First-principles data

[RPBE] Al3PAs2 in No. 119: elastic constant C13 = 49.01 GPa, elastic constant C33 = 106.9 GPa, elastic constant C44 = 53.36 GPa, Poisson's ratio (Hill average) = 0.246, Vickers hardness (empirical estimate) = 6.346 GPa, longitudinal speed of sound in a polycrystal = 6.299 km/s